Experiment gives CsH (Fm-3m) a band gap of 4.4 eV (at zero pressure). We ran hybrid DFT (HSE06) on rock-salt caesium hydride [Fm-3m] and found that its calculated min. direct gap is 3.22 eV.